According to HSE06, H_i in monoclinic As2Se2S in C2/m, No. 12 has a transition level above valence band (+1/-1) of 0.97 eV and a transition level below conduction band (+1/-1) of 0.14 eV.
According to r2SCAN+rVV10, the (11-20) surface plane of trigonal ordered Mg0.5Cd0.5Te in P3m1, No. 156 (MgCdTe2-terminated, with MgCdTe2 beneath) has an outer atoms move out from slab middle (Mg) of -0.58 Å and an outer atoms move out from slab middle (Cd) of -0.58 Å.
At the r²SCAN level, the (0001) surface plane of hexagonal Li2IrSi3 in P63/mmc, No. 194 (terminated by half a plane of Si, with Li beneath) shows a tensile surface stress averaged over directions of 0.2 N/m.
At the RPA+ on HSE06's orbitals level, He diffusing interstitially in AlAs (q=0) shows a migration barrier (in all three dimensions) of 0.74 eV.
According to r2SCAN+rVV10, a neutral In vacancy in In4As3P in P-43m (In-rich) has a unrelaxed formation energy of 4.47 eV.
At the r2SCAN+rVV10 with HSE06 band edges level, P_S in orthorhombic Rb2Pt3S4 in Fmmm, No. 69 (at the allowed chemical potentials that minimize its formation energy) shows a formation energy with Fermi level in mid gap of 1.07 eV.
According to r2SCAN with HSE06 band edges, F_O in monoclinic Ca2PtSnO6 in P21/c, No. 14 (at (0.14, 0.2, 0.45) on a 4e lattice site) (remark: further charges may be stable) has a unpaired electrons (charge +1) of 0.00 and a unpaired electrons (charge 0) of 1.
At the r²SCAN level, the (010) surface plane of orthorhombic KNaGeO3 in Pna21, No. 33 (K-terminated, with O beneath, from the bulk band edges) shows an electron affinity of -0.13 eV.
At the HSE06 level, Fe_i in 2H-WS2 shows an emission width at 300 K (hole capture at charge 0) of 0.24 eV.
According to PBE0, Y_Hf–Y_Hf in ferroelectric orthorhombic HfO2 (remark: the host may rearrange around Y_Hf–Y_Hf(+2); the host may rearrange around Y_Hf(+1)) has a binding energy (positive if they attract) (Y_Hf(+1) + Y_Hf(+1) → Y_Hf–Y_Hf(+2)) of 0.36 eV.
According to r2SCAN+rVV10 with HSE06 band edges, V_Al in monoclinic Sr3Al2As4 in C2/c, No. 15 (remark: further charges may be stable) has a unpaired electrons (charge +3) of 0.00, a unpaired electrons (charge +1) of 0.00, a unpaired electrons (charge -1) of 0.00, a unpaired electrons (charge -2) of 1 and a unpaired electrons (charge -3) of 0.00.
At the r2SCAN with HSE06 band edges level, V_C in tetragonal Al2CS in P-4m2, No. 115 (remark: further charges may be stable) shows a transition level above valence band (+4/+2) of 0.16 eV and a transition level below conduction band (+4/+2) of 1.02 eV.
According to r2SCAN+rVV10, the (211) surface plane of TlSe-type In0.5Ga0.5Se (InGa-terminated, with Se beneath) has an outer atoms move out from slab middle (Ga) of -0.71 Å and an outer atoms move out from slab middle (In) of -0.27 Å.
According to r2SCAN with HSE06 band edges, F_O in tetragonal Ba3SiO5 in I4/mcm, No. 140 (growth environment most conducive to this defect, lattice site 4c (0, 0, 0)) (remark: further charges may be stable) has a formation energy with Fermi level at valence band top (charge +1) of -3.27 eV.
At the r2SCAN with HSE06 band edges level, N_Al in monoclinic ordered Ga0.75Al0.25N in Cm, No. 8 (at the allowed chemical potentials that minimize its formation energy) shows a formation energy with Fermi level at valence band top (charge +2) of 6.62 eV, a formation energy with Fermi level at valence band top (charge +1) of 7.15 eV, a formation energy with Fermi level at valence band top (charge 0) of 9.15 eV, a formation energy with Fermi level at valence band top (charge -1) of 11.39 eV and a formation energy with Fermi level at valence band top (charge -2) of 14.95 eV.
According to r2SCAN+U, CrNbF6 in I4/mmm has a nearest neighbours (Nb–F) of 1.91 Å and a nearest neighbours (Cr–F) of 1.98 Å.